Calculated properties

r²SCAN predicts that an O atom (bonded to 4 In; 3.28 Å from the defect) at an O vacancy holding one H (charge +1; as H on metal; the missing O was bonded to 2 In, 1 Ga and 1 Zn; nearest metals Ga at 1.7 Å, Zn at 2.0 Å, In at 2.6 Å, In at 2.9 Å and Ga at 3.2 Å) in low-density a-InGaZnO₄ model with ρ = 5.53 g·cm⁻³ (remark: not checked against measurements; a learned potential made the glass; without the cell's charged background, about 0.2 eV higher per unit of positive charge; with the core hole its sign may differ) has an initial-state O 1s binding-energy shift (relative to its element's mean in the defect-free film) of -0.06 eV and an initial-state O 1s binding-energy shift (relative to the same atom without the defect) of 0.01 eV.